Computed values

With RPBE on rescaled r²SCAN geometries, we obtain for an unsupported 0.64-nm-thick nanosheet with (110) faces, made of AuAl2 [No. 225] (3-monolayer film, J ∥ [1-10], 300 K) (remark: not checked against measurements) a ballistic conductance per unit width at E − EF = -0.2 eV of 6.12 G₀/nm, a ballistic conductance per unit width at E − EF = -0.1 eV of 6.19 G₀/nm, a ballistic conductance per unit width at E − EF = +0.1 eV of 6.15 G₀/nm and a ballistic conductance per unit width at E − EF = +0.2 eV of 6.48 G₀/nm.

Calculations on an unsupported 1.3-nm-thick nanosheet with (0001) faces, made of TaN [No. 187] (conduction along [1-100] at 300 K, ordered array of 6.7 hydrogen adatoms per nm² on the upper face of 9 atomic layers ending in tantalum on both sides) with RPBE on rescaled r²SCAN geometries (remark: not checked against measurements; a slightly lower magnetic state may exist) yield a ballistic conductance per unit width at E − EF = -0.2 eV of 6.84 G₀/nm, a ballistic conductance per unit width at E − EF = -0.1 eV of 6.00 G₀/nm, a ballistic conductance per unit width at E − EF = +0.1 eV of 4.56 G₀/nm and a ballistic conductance per unit width at E − EF = +0.2 eV of 4.24 G₀/nm.

Calculations on a free-standing 1.21 nm thick (100) film of Ni [Fm-3m] (7 atomic layers, 300 K, current along [011]) with RPBE on rescaled PBEsol geometries (remark: not checked against measurements) yield a conductance per unit width in the ballistic limit of 24.4 G₀/nm, a G_ballistic/A of 1.52 ×10¹⁵ S/m², a conductance per unit cross section relative to bulk in the ballistic limit of 0.874, a σ/σ_bulk (same constant τ) of 0.853 and a percentage of ballistic conductance carried by majority-spin electrons of 34 %.

Calculations on an unsupported 1.05-nm-thick nanosheet with (10-11) faces, made of Re [No. 194] (10 atomic layers thick, both Re surface layers 0.35 Å above the subsurface layer as cut, current in the [1-210] direction at 300 K) with r²SCAN (remark: not checked against measurements) yield a conductance per unit width in the ballistic limit of 15.1 G₀/nm, a G_ballistic/A of 1.11 ×10¹⁵ S/m², a conductance per unit cross section relative to bulk in the ballistic limit of 1.00 and a σ/σ_bulk (same constant τ) of 0.792.

With PBEsol on rescaled r²SCAN geometries, we obtain for an unsupported 1.16-nm-thick nanosheet with (110) faces, made of Ta2Si [No. 140] ([1-1-1] transport at 300 K, 11 atomic layers, two Ta-terminated surfaces with an as-cut outer Ta–Si interlayer distance of 0.75 Å) (remark: not checked against measurements) a ballistic conductance per unit width at E − EF = -0.2 eV of 8.15 G₀/nm, a ballistic conductance per unit width at E − EF = -0.1 eV of 9.78 G₀/nm, a ballistic conductance per unit width at E − EF = +0.1 eV of 8.16 G₀/nm and a ballistic conductance per unit width at E − EF = +0.2 eV of 7.74 G₀/nm.

With PBEsol + non-self-consistent spin-orbit coupling on rescaled r²SCAN geometries, we obtain for an unsupported 2.97-nm-thick nanosheet with (110) faces, made of OsAl [No. 221] (14-monolayer film, J ∥ [001], 300 K) (remark: not checked against measurements) a ballistic conductance per unit width at E − EF = -0.2 eV of 42.7 G₀/nm, a ballistic conductance per unit width at E − EF = -0.1 eV of 41.4 G₀/nm, a ballistic conductance per unit width at E − EF = +0.1 eV of 38.8 G₀/nm and a ballistic conductance per unit width at E − EF = +0.2 eV of 35.8 G₀/nm.

With PBEsol + non-self-consistent spin-orbit coupling on rescaled r²SCAN geometries, we obtain for an unsupported 0.66-nm-thick nanosheet with (0001) faces, made of TaSi2 [No. 180] (3-monolayer film, J ∥ [10-10], 300 K) (remark: not checked against measurements) a conductance per unit width in the ballistic limit of 5.72 G₀/nm, a G_ballistic/A of 0.678 ×10¹⁵ S/m², a conductance per unit cross section relative to bulk in the ballistic limit of 1.89 and a σ/σ_bulk (same constant τ) of 1.53.

Calculations on an unsupported 1.22-nm-thick nanosheet with (100) faces, made of PtAl [No. 198] (ordered adsorption of 4.2 F atoms per nm² on the upper surface of a film 10 atomic layers thick, both surfaces ending in Al/Pt and cut 0.92 Å above the next Al/Pt layer, current flow at 300 K along the in-plane <100> direction that conducts less) with PBEsol + non-self-consistent spin-orbit coupling on rescaled r²SCAN geometries (remark: not checked against measurements) yield a conductance per unit width in the ballistic limit of 3.94 G₀/nm, a G_ballistic/A of 0.251 ×10¹⁵ S/m², a conductance per unit cross section relative to bulk in the ballistic limit of 1.27, a σ/σ_bulk (same constant τ) of 1.17 and a G_bal/G_bal,clean along the same crystal direction of 0.878.

With PBEsol + non-self-consistent spin-orbit coupling on rescaled r²SCAN geometries, we obtain for a free-standing 1.14 nm thick (001) film of TaP [I41md] (8 atomic layers, unlike faces with the top one Ta-terminated, with 9 H atoms/nm² adsorbed in an ordered layer on the top face, 300 K, current along the less conductive in-plane <100> axis) (remark: not checked against measurements) a conductance per unit width in the ballistic limit of 4.51 G₀/nm, a G_ballistic/A of 0.308 ×10¹⁵ S/m², a conductance per unit cross section relative to bulk in the ballistic limit of 8.63 and a σ/σ_bulk (same constant τ) of 5.98.

Calculations on an unsupported 1.69-nm-thick nanosheet with (110) faces, made of Al2Sc [No. 227] (13-atomic-layer slab, Al termination on both surfaces, 300 K, current ∥ [001]) with r²SCAN (remark: not checked against measurements) yield a conductance per unit width in the ballistic limit of 7.03 G₀/nm, a G_ballistic/A of 0.322 ×10¹⁵ S/m², a conductance per unit cross section relative to bulk in the ballistic limit of 0.603 and a σ/σ_bulk (same constant τ) of 0.396.

With r²SCAN, we obtain for an unsupported 0.61-nm-thick nanosheet with (11-20) faces, made of Cu2Al3 [No. 164] (3-monolayer film, J ∥ [1-100], 300 K) (remark: not checked against measurements) a conductance per unit width in the ballistic limit of 5.88 G₀/nm, a G_ballistic/A of 0.741 ×10¹⁵ S/m², a conductance per unit cross section relative to bulk in the ballistic limit of 1.33 and a σ/σ_bulk (same constant τ) of 1.15.

Calculations on a free-standing 0.49 nm thick (111) film of ScAl [Pm-3m] (5 atomic layers, both faces Al-terminated, 300 K, current along [1-21]) with PBEsol on rescaled r²SCAN geometries (remark: not checked against measurements; partly reconstructed from the ideal cut; functionals differ widely on its moments) yield a conductance per unit width in the ballistic limit of 3.48 G₀/nm, a G_ballistic/A of 0.558 ×10¹⁵ S/m², a conductance per unit cross section relative to bulk in the ballistic limit of 1.48 and a σ/σ_bulk (same constant τ) of 0.982.

Calculations on a free-standing 0.76 nm thick (111) film of CoSi [P213] (12 atomic layers, unlike faces with the top one Co-terminated and cut 0.71 Å above the next Si layer, with 3 H atoms/nm² adsorbed in an ordered layer on the top face, 300 K, current along [1-21]) with PBEsol on rescaled r²SCAN geometries (remark: not checked against measurements; functionals differ widely on its moments) yield a conductance per unit width in the ballistic limit of 2.14 G₀/nm, a G_ballistic/A of 0.219 ×10¹⁵ S/m², a conductance per unit cross section relative to bulk in the ballistic limit of 2.84, a σ/σ_bulk (same constant τ) of 1.77, a percentage of ballistic conductance carried by majority-spin electrons of 44 % and a G_bal/G_bal,clean along the same crystal direction of 0.767.

With r²SCAN, we obtain for a free-standing 1.76 nm thick (110) film of Os2Al3 [I4/mmm] (8 atomic layers, 300 K, current along [1-1-1]) (remark: not checked against measurements) a ballistic conductance per unit width at E − EF = -0.2 eV of 8.86 G₀/nm, a ballistic conductance per unit width at E − EF = -0.1 eV of 8.01 G₀/nm, a ballistic conductance per unit width at E − EF = +0.1 eV of 6.66 G₀/nm and a ballistic conductance per unit width at E − EF = +0.2 eV of 5.46 G₀/nm.

With r²SCAN, we obtain for an unsupported 1.12-nm-thick nanosheet with (101) faces, made of CuAl2 [No. 140] (18 atomic layers thick, terminated on each side by Al 0.34 Å above the next Cu plane before relaxation, ordered top-side Cl adsorption at 4.3×10¹⁴ atoms/cm², [1-1-1] transport at 300 K) (remark: not checked against measurements) a conductance per unit width in the ballistic limit of 6.28 G₀/nm, a G_ballistic/A of 0.433 ×10¹⁵ S/m², a conductance per unit cross section relative to bulk in the ballistic limit of 0.454 and a σ/σ_bulk (same constant τ) of 0.293.

With PBEsol on rescaled r²SCAN geometries, we obtain for an unsupported 0.43-nm-thick nanosheet with (111) faces, made of RhAl [No. 221] (5-atomic-layer slab, Al termination on both surfaces, 300 K, current ∥ [1-21]) (remark: not checked against measurements) a conductance per unit width in the ballistic limit of 3.33 G₀/nm, a G_ballistic/A of 0.601 ×10¹⁵ S/m², a conductance per unit cross section relative to bulk in the ballistic limit of 1.38 and a σ/σ_bulk (same constant τ) of 0.819.